DFT results

formula	space group	theory	shear modulus of elasticity [GPa]	Young's modulus of elasticity [GPa]
Rh2FeGa	P21	r2SCAN	63	171
CuLa3O6	No. 10	r2SCAN+U	53	141
B4Hf2N3Sc3	No. 186	PBEsol	198	463
NaLiSiB3	R-3m	r2SCAN	39	95